Computed values

| Compound | Space group | Functional | Result |
|---|---|---|---|
| Mo4ZnInC2 | P-6m2 | DFT (PBEsol) | elastic stiffness coefficient c33 290.9 GPa; elastic stiffness coefficient c44 115.3 GPa; polycrystalline Poisson's ratio ν (Hill average) 0.273; vL (polycrystal) 6.076 km/s; transverse acoustic velocity vT in polycrystalline form 3.395 km/s; θD from elastic constants 471.0 K |
| trigonal ordered Ta0.5Nb0.5VC | P3m1, trigonal | DFT (PBEsol) | elastic stiffness coefficient c33 449.6 GPa; elastic stiffness coefficient c44 56.19 GPa; ħω_p (directional average) 2.559 eV; Drude ħω_p (ab-plane component) 2.547 eV; ωp ∥ c 2.584 eV; mean ρ0 × λ over crystal directions 26.56 10⁻¹⁶ Ω m² |
| tetragonal TiSiO4 (titanium orthosilicate) | I-4, tetragonal | DFT (PBEsol) | elastic stiffness coefficient c33 132.6 GPa; elastic stiffness coefficient c44 34.11 GPa; polycrystalline Poisson's ratio ν (Hill average) 0.389; vL (polycrystal) 8.693 km/s; transverse acoustic velocity vT in polycrystalline form 3.706 km/s; θD from elastic constants 456.0 K |
| tetragonal ordered LaP0.5Sb0.5 | P4/mmm, tetragonal | DFT (PBEsol) | elastic stiffness coefficient c33 158.8 GPa; elastic stiffness coefficient c44 23.84 GPa; polycrystalline Poisson's ratio ν (Hill average) 0.259; vL (polycrystal) 4.421 km/s; transverse acoustic velocity vT in polycrystalline form 2.521 km/s; θD from elastic constants 267.6 K |
| trigonal Y4Sb2S3 | P-3m1, trigonal | rVV10 | elastic stiffness coefficient c33 50.07 GPa; elastic stiffness coefficient c44 9.26 GPa; polycrystalline Poisson's ratio ν (Hill average) 0.318; vL (polycrystal) 3.638 km/s; transverse acoustic velocity vT in polycrystalline form 1.879 km/s; θD from elastic constants 206.7 K |
| tetragonal AgYO | P4/nmm, tetragonal | DFT (PBEsol) | elastic stiffness coefficient c33 115.9 GPa; elastic stiffness coefficient c44 15.06 GPa; polycrystalline Poisson's ratio ν (Hill average) 0.328; vL (polycrystal) 4.253 km/s; transverse acoustic velocity vT in polycrystalline form 2.153 km/s; θD from elastic constants 274.9 K |
| tetragonal GaIr2Mg | P4/mmm, tetragonal | r2SCAN meta-GGA | elastic stiffness coefficient c33 327.5 GPa; elastic stiffness coefficient c44 119.4 GPa; polycrystalline Poisson's ratio ν (Hill average) 0.278; vL (polycrystal) 4.991 km/s; transverse acoustic velocity vT in polycrystalline form 2.767 km/s; θD from elastic constants 380.3 K |
| tetragonal ordered NaGa0.5Al0.5O2 | I-4, tetragonal | DFT (PBEsol) | elastic stiffness coefficient c33 69.70 GPa; elastic stiffness coefficient c44 58.07 GPa; polycrystalline Poisson's ratio ν (Hill average) 0.301; vL (polycrystal) 5.973 km/s; transverse acoustic velocity vT in polycrystalline form 3.185 km/s; θD from elastic constants 455.5 K |
| tetragonal TiTa3CN3 | P4mm, tetragonal | DFT (PBEsol) | elastic stiffness coefficient c33 723.9 GPa; elastic stiffness coefficient c44 117.8 GPa; polycrystalline Poisson's ratio ν (Hill average) 0.271; vL (polycrystal) 6.681 km/s; transverse acoustic velocity vT in polycrystalline form 3.742 km/s; θD from elastic constants 569.2 K |
| tetragonal Fe2GaV | P4/mmm, tetragonal | HSE06 hybrid DFT | elastic stiffness coefficient c33 459.5 GPa; elastic stiffness coefficient c44 185.0 GPa; polycrystalline Poisson's ratio ν (Hill average) 0.218; vL (polycrystal) 7.432 km/s; transverse acoustic velocity vT in polycrystalline form 4.461 km/s; θD from elastic constants 654.1 K |
| tetragonal TaLiNa2S4 | P-42m, tetragonal | DFT-LDA | elastic stiffness coefficient c33 28.82 GPa; elastic stiffness coefficient c44 1.71 GPa; polycrystalline Poisson's ratio ν (Hill average) 0.324; vL (polycrystal) 2.733 km/s; transverse acoustic velocity vT in polycrystalline form 1.394 km/s; θD from elastic constants 144.5 K |
| trigonal Ta3HfCN3 | P3m1, trigonal | DFT (PBEsol) | elastic stiffness coefficient c33 615.9 GPa; elastic stiffness coefficient c44 148.2 GPa; polycrystalline Poisson's ratio ν (Hill average) 0.269; vL (polycrystal) 6.203 km/s; transverse acoustic velocity vT in polycrystalline form 3.490 km/s; θD from elastic constants 523.5 K |
| tetragonal AgMgBa | P4/nmm, tetragonal | HISS | elastic stiffness coefficient c33 23.94 GPa; elastic stiffness coefficient c44 10.80 GPa; polycrystalline Poisson's ratio ν (Hill average) 0.314; vL (polycrystal) 2.723 km/s; transverse acoustic velocity vT in polycrystalline form 1.420 km/s; θD from elastic constants 147.2 K |
| Na3HF2 | P-3m1 | DFT-LDA | elastic stiffness coefficient c33 83.57 GPa; elastic stiffness coefficient c44 33.59 GPa; polycrystalline Poisson's ratio ν (Hill average) 0.227; vL (polycrystal) 5.917 km/s; transverse acoustic velocity vT in polycrystalline form 3.515 km/s; θD from elastic constants 508.8 K |
| Ca2IrAgC | P4/mmm | DFT (PBEsol) | elastic stiffness coefficient c33 430.2 GPa; elastic stiffness coefficient c44 25.40 GPa; polycrystalline Poisson's ratio ν (Hill average) 0.272; vL (polycrystal) 4.635 km/s; transverse acoustic velocity vT in polycrystalline form 2.596 km/s; θD from elastic constants 319.0 K |
| LaRu2Sb2 | I4/mmm | DFT (PBEsol) | elastic stiffness coefficient c33 179.1 GPa; elastic stiffness coefficient c44 54.10 GPa; ħω_p (directional average) 3.503 eV; Drude ħω_p (ab-plane component) 2.689 eV; ωp ∥ c 4.728 eV; mean ρ0 × λ over crystal directions 18.62 10⁻¹⁶ Ω m² |
| tetragonal ZnRb2Cl2Br2 | I4/mmm, tetragonal | DFT (PBEsol) | elastic stiffness coefficient c33 34.72 GPa; elastic stiffness coefficient c44 4.21 GPa; polycrystalline Poisson's ratio ν (Hill average) 0.315; vL (polycrystal) 2.851 km/s; transverse acoustic velocity vT in polycrystalline form 1.481 km/s; θD from elastic constants 159.9 K |
| tetragonal ordered Hf0.2Zr0.8 | I4/m, tetragonal | DFT (PBEsol) | elastic stiffness coefficient c33 125.3 GPa; elastic stiffness coefficient c44 53.15 GPa; ħω_p (directional average) 5.979 eV; Drude ħω_p (ab-plane component) 5.955 eV; ωp ∥ c 6.026 eV; mean ρ0 × λ over crystal directions 6.626 10⁻¹⁶ Ω m² |
| tetragonal CdRu3SiGe | I4/mmm, tetragonal | r2SCAN meta-GGA | elastic stiffness coefficient c33 278.5 GPa; elastic stiffness coefficient c44 60.41 GPa; polycrystalline Poisson's ratio ν (Hill average) 0.331; vL (polycrystal) 5.474 km/s; transverse acoustic velocity vT in polycrystalline form 2.751 km/s; θD from elastic constants 379.9 K |
| hexagonal Al3Cu2La | P6/mmm, hexagonal | HSE06 hybrid DFT | elastic stiffness coefficient c33 170.6 GPa; elastic stiffness coefficient c44 76.16 GPa; polycrystalline Poisson's ratio ν (Hill average) 0.228; vL (polycrystal) 5.655 km/s; transverse acoustic velocity vT in polycrystalline form 3.356 km/s; θD from elastic constants 423.7 K |
| rhombohedral MgGeN2 (magnesium germanium nitride) | R3m, rhombohedral | DFT (PBEsol) | elastic stiffness coefficient c33 299.5 GPa; elastic stiffness coefficient c44 51.79 GPa; polycrystalline Poisson's ratio ν (Hill average) 0.284; vL (polycrystal) 7.303 km/s; transverse acoustic velocity vT in polycrystalline form 4.011 km/s; θD from elastic constants 581.8 K |
| LaAuGa6 | P4/mmm | DFT (PBEsol) | elastic stiffness coefficient c33 139.9 GPa; elastic stiffness coefficient c44 48.90 GPa; polycrystalline Poisson's ratio ν (Hill average) 0.302; vL (polycrystal) 4.080 km/s; transverse acoustic velocity vT in polycrystalline form 2.172 km/s; θD from elastic constants 269.4 K |
| tetragonal ordered BeMgSe0.5Te1.5 | P-4m2, tetragonal | DFT-LDA | elastic stiffness coefficient c33 85.39 GPa; elastic stiffness coefficient c44 17.67 GPa; polycrystalline Poisson's ratio ν (Hill average) 0.335; vL (polycrystal) 4.228 km/s; transverse acoustic velocity vT in polycrystalline form 2.105 km/s; θD from elastic constants 240.7 K |
| Ba2SrCaAu | P4/mmm | DFT (PBEsol) | elastic stiffness coefficient c33 34.86 GPa; elastic stiffness coefficient c44 9.45 GPa; ħω_p (directional average) 2.436 eV; Drude ħω_p (ab-plane component) 2.424 eV; ωp ∥ c 2.460 eV; mean ρ0 × λ over crystal directions 33.79 10⁻¹⁶ Ω m² |
| tetragonal AlGa2ZnCa | I-4m2, tetragonal | HSE06 hybrid DFT | elastic stiffness coefficient c33 158.9 GPa; elastic stiffness coefficient c44 56.89 GPa; polycrystalline Poisson's ratio ν (Hill average) 0.176; vL (polycrystal) 5.370 km/s; transverse acoustic velocity vT in polycrystalline form 3.368 km/s; θD from elastic constants 409.9 K |
| tetragonal Ag2MgBa3 | P4/mmm, tetragonal | DFT (PBEsol) | elastic stiffness coefficient c33 35.33 GPa; elastic stiffness coefficient c44 15.18 GPa; ħω_p (directional average) 3.687 eV; Drude ħω_p (ab-plane component) 3.554 eV; ωp ∥ c 3.938 eV; mean ρ0 × λ over crystal directions 17.53 10⁻¹⁶ Ω m² |
| tetragonal Mg2Ba2As2O | I4/mmm, tetragonal | DFT (PBEsol) | elastic stiffness coefficient c33 66.52 GPa; elastic stiffness coefficient c44 21.05 GPa; polycrystalline Poisson's ratio ν (Hill average) 0.214; vL (polycrystal) 4.167 km/s; transverse acoustic velocity vT in polycrystalline form 2.514 km/s; θD from elastic constants 290.2 K |
| Ba3CdN2O | P4/mmm | DFT (PBEsol) | elastic stiffness coefficient c33 158.2 GPa; elastic stiffness coefficient c44 23.88 GPa; polycrystalline Poisson's ratio ν (Hill average) 0.284; vL (polycrystal) 4.144 km/s; transverse acoustic velocity vT in polycrystalline form 2.275 km/s; θD from elastic constants 267.8 K |
| tetragonal SnZnMg4 | P4/mmm, tetragonal | DFT (PBEsol) | elastic stiffness coefficient c33 78.10 GPa; elastic stiffness coefficient c44 22.66 GPa; ħω_p (directional average) 5.130 eV; Drude ħω_p (ab-plane component) 5.193 eV; ωp ∥ c 5.003 eV; mean ρ0 × λ over crystal directions 16.70 10⁻¹⁶ Ω m² |
| trigonal ordered TaW0.5Mo0.5N2 | P3m1, trigonal | DFT (PBEsol) | elastic stiffness coefficient c33 792.5 GPa; elastic stiffness coefficient c44 251.3 GPa; polycrystalline Poisson's ratio ν (Hill average) 0.237; vL (polycrystal) 7.005 km/s; transverse acoustic velocity vT in polycrystalline form 4.112 km/s; θD from elastic constants 625.0 K |
| rhombohedral MoWTaAs3 | R3, rhombohedral | DFT (PBEsol) | elastic stiffness coefficient c33 398.1 GPa; elastic stiffness coefficient c44 176.9 GPa; ħω_p (directional average) 4.475 eV; Drude ħω_p (ab-plane component) 3.896 eV; ωp ∥ c 5.453 eV; mean ρ0 × λ over crystal directions 11.83 10⁻¹⁶ Ω m² |
| tetragonal AgSrBa | I4mm, tetragonal | DFT (PBEsol) | elastic stiffness coefficient c33 30.29 GPa; elastic stiffness coefficient c44 10.55 GPa; ħω_p (directional average) 3.448 eV; Drude ħω_p (ab-plane component) 3.456 eV; ωp ∥ c 3.431 eV; mean ρ0 × λ over crystal directions 17.33 10⁻¹⁶ Ω m² |